According to r²SCAN+rVV10, the etch step *NH + HCl(g) → Cl (on 2 W) + *NH-H (HCl splitting its H-Cl bond; once the site has reacted with 1 HCl) on bare tetragonal W2N(001), of the β-Mo2N type (1.46 nm² cell) (remark: its electronic state is in doubt; the reference surface relaxed to a lower form; the saddle covers only a later part of the step; the surface is metastable, as it has a lower form) has a ZPE(TS) − ZPE(IS), with IS the start of the reaction path of -0.03 eV.

According to r²SCAN on r²SCAN+rVV10 geometries, reacted SiH2I2 (split into SiH2 (on O) and 2 × I (on Ga)) on bare β-Ga2O3(010) (coverage 0.73 per nm²) (remark: the surface is metastable, as it has a lower form; other products may be lower) has an adsorption-induced vacuum level shift ΔE_vac (relative to the surface without adsorbate) of -0.13 eV.

According to r²SCAN with a full core hole, the O atom (of those within 4 Å) whose 1s level changes most at an O vacancy (charge 0) in amorphous InGaZnO4 of low density (5.53 g/cm³) (remark: such values missed their lab check; a learned potential made the glass; some sites may ionize in a larger cell; some sites include a lasting rearrangement of the glass) has a centre of gravity of the oxygen K-edge absorption spectrum in the range 528–548 eV (broadened by 1 eV, calibrated to the experimental ZnO peak), mean for the 5 sites with 2 Ga and 1 Zn nearest neighbours of 538.76 eV, a centre of gravity of the oxygen K-edge absorption spectrum in the range 528–548 eV (broadened by 1 eV, calibrated to the experimental ZnO peak), mean for the 5 sites with 2 In and 1 Ga nearest neighbours of 538.36 eV, a centre of gravity of the oxygen K-edge absorption spectrum in the range 528–548 eV (broadened by 1 eV, calibrated to the experimental ZnO peak), mean for the 4 sites with 1 In and 2 Ga nearest neighbours of 538.69 eV, an O K-edge XAS centroid (528–548 eV, 1 eV broadening, calibrated to the measured ZnO peak, averaged over the 7 O sites bonded to 1 In, 1 Ga and 1 Zn) of 538.62 eV, an O K-edge onset shift relative to the same atom without the defect, averaged over 32 sites of -0.29 eV and a ΔE_onset (O K-edge XAS, same atom with defect minus without, min over 32 sites) of -1.24 eV.

At the DFT (r2SCAN) level, a substitutional N impurity at the O site complexed with a substitutional Ti impurity at the Zr site (NO–TiZr) in m-O2Zr (defect charge +3, O site with CN = 3, host d(O–Zr) = 2.05–2.16 Å) (remark: such values missed their lab check) shows an O 1s initial-state CLS (binding-energy scale, perfect-crystal reference) of one atom at a distance of 1.5 Å from the defect centre of 2.91 eV, an O 1s initial-state CLS (binding-energy scale, perfect-crystal reference) of one atom at a distance of 1.9 Å from the defect centre of 2.54 eV, an O 1s initial-state CLS (binding-energy scale, perfect-crystal reference) of one atom at a distance of 2.2 Å from the defect centre of 0.91 eV, an O 1s initial-state CLS (binding-energy scale, perfect-crystal reference) of one atom at a distance of 2.5 Å from the defect centre of 0.78 eV, an O 1s initial-state CLS (binding-energy scale, perfect-crystal reference) of one atom at a distance of 2.9 Å from the defect centre of 0.82 eV and an initial-state O 1s core-level binding-energy shift relative to the perfect crystal (single atom 3.2 Å from the defect center, lower value of the 2 inequivalent sites at that distance) of 0.46 eV.

According to PBEsol ΔSCF on r²SCAN+rVV10 geometries, a surface Hf atom (bonded to 5 O, and to O of the adsorbate; 0.8 Å below the adsorbate-free surface's top heavy atom) beside adsorbed atomic O on clean m-HfO2(001) (θ = 0.95 nm⁻²) (remark: its lab check passed, but had no case like this; the surface is metastable, as it has a lower form; less sure for a transition metal in a compound) has a Hf 4f7/2 binding energy shift relative to the substrate peak of 0.13 eV.

According to rev-vdW-DF2, SiH3Cl* dissociation into SiH2Cl* and H* on the Si-terminated (112) surface of tetragonal WSi2 with 8.0 preadsorbed Cl atoms per nm² (slab area 1.24 × 10⁻¹⁴ cm² per cell) (remark: this method missed its lab check on clean surfaces' barriers; the surface itself rearranges; the layer rearranges into a lower form than its reference; the layer rearranges into a higher form than its reference, and a lower one may exist; the layer has a lower arrangement that the search missed; may include a further rebuilding of the surface) has a reverse reaction barrier with respect to separately adsorbed products of 1.25 eV.

At the level of a mean-field microkinetic model on optB88-vdW//rev-vdW-DF2 (worse than guessing on published processes), iridium thermal ALD on Ir(100) with [Ir(η⁵-C5H4Me)(η⁴-1,3-C6H8)] as the metal source and H2 as the counter-reactant (doses: 10 Pa for 2 s then 100 Pa for 10 s, with 5 s purges, chd: 1,3-cyclohexadiene) (remark: this model missed its lab check; the precursor already loosens a ligand as it lands; the model has no sink for the precursor's carbon, so any that stays limits growth; no growth of Ir; that may be false, as this functional puts deposition too far uphill) shows a net growth per cycle (GPC) of Ir at 100 °C of 0.00 atoms/nm².

According to PBEsol on HSE06 geometries, Zn on Al's site next to Zr on Al's site in wurtzite AlN (P63mc) (charge +1, spin 1/2, about Cs symmetry, nucleus: Al with 4 N at 1.87 to 1.90 Å, 1.9 Å from the atom with the most spin, mean of 2 alike) (remark: the isotropic part lacks core polarization) has a ²⁷Al isotropic hyperfine coupling constant of -15.4 MHz and a ²⁷Al anisotropic hyperfine constant b (A∥ = a + 2b) of 0.54 MHz.

At the LAK on r²SCAN geometries level, an O atom (bonded to 2 In and 2 Ga; 3.63 Å from the defect) at an O vacancy (charge +2; the missing O was bonded to 3 In; nearest metals In at 1.8 Å, In at 2.1 Å, In at 2.5 Å, In at 3.3 Å and Ga at 3.3 Å) in a-InGaO (In:Ga = 2:1) (remark: such values missed their lab check; a learned potential made the glass; includes a lasting rearrangement of the glass) shows a ¹⁷O quadrupole coupling C_Q (eQV_zz/h) of -3.35 MHz.

At the binary-encounter-Bethe (BEB) theory on G0W0 levels//ωB97X-D3(BJ) level, gaseous CH2=C=CH2 (name: allene) (remark: not checked against measurements) shows a total EI cross section (100 eV) of 7.25 Å², a total EI cross section (200 eV) of 5.68 Å², a total EI cross section (500 eV) of 3.30 Å² and a total EI cross section (1000 eV) of 1.99 Å².

At the RPBE on rescaled r²SCAN geometries level, migration of the B interstitial in NTa2 (P-31m, no. 162) (in its equilibrium configuration B kicks out a host N atom and occupies its site) (remark: not checked against measurements; the lowest interstitial has a host atom off its site, which may take a high barrier to reach; in the undisturbed crystal it would dissolve less, bind to vacancies more strongly and perhaps move faster; reaching this path from the most stable site may cost more) shows a migration energy for three-dimensional diffusion excluding zero-point energy of 3.40 eV and a 3D diffusion barrier with r2SCAN zero-point correction of 3.34 eV.

According to r²SCAN+rVV10//rev-vdW-DF2, the dissociation of adsorbed Al(CH3)3 into adsorbed Al(CH3)2 and CH3 on the Al/Co-terminated CoAl(110) surface already bearing 6.6 CH3 per nm² (slab area 0.91 × 10⁻¹⁴ cm² per cell) (remark: this method puts whole depositions too far uphill; the layer rearranges into a higher form than its reference, and a lower one may exist; an adsorbed state may be short-lived; the slab's lower magnetic state isn't used) has a reaction energy with each species adsorbed separately of 0.00 eV.

According to DFT (r2SCAN), layered hexagonal (held flat) Al0.75Sc0.25N with Hf on 6.25% of the cation sites and compensating vacancies on 2.08% of the cation sites (clamped to the wurtzite phase's (0001) plane at -3% biaxial strain, one quasi-random Al32Sc12Hf3N48 cell) (remark: the same calculation in HSE06 missed its lab check) has a calculated electronic band gap (counting any defect levels) of 2.26 eV.

At the DFT (r2SCAN) level, Te substituting for Ru at the (10-11) coherent twin boundary in Ru (P6_3/mmc, no. 194) shows a q_Bader(Te), tighter site in the fault plane of 0.17 e, a first-neighbour distance of Te at the tighter site in the fault plane of 2.594 angstrom, a Bader charge on Te in the bulk-like region far from the fault of 0.16 e, a Te nearest-neighbour distance far from the fault plane of 2.706 angstrom and a V_rel (far from the fault) of 6.2 Å^3.

According to optB88-vdW//rev-vdW-DF2, the reaction Rh(C2H4)2(Cp)* → Rh(cyclo[CCHCHCHCH])(C2H4)2* + H* on Rh(100) (remark: the same calculation in rev-vdW-DF2 missed its lab check; an adsorbate's ring lies on the surface, and has nearly left its metal; the barrier may be far too high, as the path may not begin at the reactant's lowest pose) has an energy barrier for the surface reaction from the adsorbed initial state of 0.54 eV.

According to hybrid DFT (HSE06), a substitutional Co impurity at the Si site (CoSi) in zinc-blende GeSi (F-43m, no. 216) (an ordered alloy, charge -1, spin 1, about Cs symmetry, nucleus: Co with 4 Ge at 2.36 to 2.41 Å, part of the defect and with the most spin) (remark: transition-metal guests' couplings missed their lab check; the orbital term is left out, and may be large) has a ⁵⁹Co principal A value of smallest magnitude of -33.2 MHz, an intermediate-magnitude principal value of the ⁵⁹Co hyperfine tensor of -54.6 MHz, a ⁵⁹Co principal hyperfine coupling constant of largest magnitude of -134 MHz and a core contribution to the ⁵⁹Co Fermi-contact hyperfine constant of -270 MHz.

At the hybrid DFT (HSE06) level, Cl on O's site next to interstitial O in α-Al2O3 (R-3c) (charge 0, spin 1/2, about C1 symmetry, nucleus: O with 3 Al at 1.81 to 1.98 Å and 1 O at 1.86 Å, part of the defect, 1.86 Å from the atom with the most spin) (remark: this charge is never the stable one) shows an isotropic hyperfine interaction with the oxygen-17 nucleus of -69.5 MHz, a ¹⁷O anisotropic hfi parameter (A∥ − a)/2 of -81.6 MHz, an electric quadrupole interaction constant eQV_zz/h of O-17 of -5.48 MHz, an EFG asymmetry (Vxx − Vyy)/Vzz of 0.65, a Voronoi atomic spin population ρ of 0.458 electrons and an atomic s spin population ρs (PAW sphere) of 0.011 electrons.

At the RPBE on r²SCAN geometries level, a substitutional In impurity at the Si site (InSi) in Ni3Si (Pm-3m, no. 221) (chemical potentials bounded by the elemental phases or spontaneous vacancy formation, competing compounds not considered) (remark: not checked against measurements) shows an In impurity formation energy in the Ni-rich limit, referenced to bulk In of 0.25 eV and an In impurity formation energy in the Si-rich limit, referenced to bulk In of 1.96 eV.

At the LDA on r²SCAN+rVV10 geometries level, a shorted capacitor of (0001)-oriented wurtzite-type GaN with (001)-oriented, NbO2-terminated SrNbO3 electrodes (8 cation planes, cubic perovskite SrNbO3 adopting the film's in-plane lattice, monodomain film) (remark: not checked against measurements; an interface reacted; sensitive to the k-mesh) shows a through-thickness electric field in the film (positive along P, negative against it) of 1.1 MV/cm.

According to DFT (LDA), an α-In2Se3-type monolayer of AlGaSSe2 (Se-Al-S-Ga-Se from the bottom) (the polar form is the one with its fourfold metal below, in a form that is polar, but stacked as AbBaC, on the polar form's lattice) (remark: not checked against measurements) has an energy difference ΔE with respect to the polar phase of 3.87 meV per 5-atom cell.

According to ωB97X-D3(BJ), the gas-phase protolysis W(CH3)6 + HI → W(CH3)5I + CH4 has a newly formed W–I bond distance in product 1 of 2.66 angstrom, a Mayer bond order (MBO) of the newly formed W–I bond in the first product of 1.07, a Hirshfeld charge of W in the first product of 0.59 e, a H-C distance (new bond, second product) of 1.10 angstrom and a Mayer bond order of the second product's new hydrogen–carbon bond of 1.00.

At the DD-PBE0 on HSE06 geometries level, a substitutional Mn impurity at the Hf site (MnHf) in HfO4Zr (Pc, no. 7) (polar orthorhombic phase, Hf and Zr in alternate (001) planes, charge +1, spin 2, about C1 symmetry, nucleus: Zr with 7 O at 2.02 to 2.33 Å, 3.28 Å from the atom with the most spin) (remark: a state with opposed spins is lower; the ground state is unsure) shows a Voronoi atomic spin population ρ of 0.004 electrons.

At the ωB97M-V//ωB97X-D3(BJ) level, the gas-phase dissociative electron attachment e⁻ + Sc(OH)(OEt)2 → Sc(OEt)2 + OH⁻ (remark: not checked against measurements) shows a thermodynamic threshold (T = 0 K) of 3.69 eV.

According to CCSD(T)//ωB97X-D3(BJ), the gas-phase dissociative electron attachment e⁻ + PdCp(allyl) → Pd(allyl) + Cp⁻ (remark: not checked against measurements) has a thermodynamic threshold (T = 0 K) of 1.71 eV.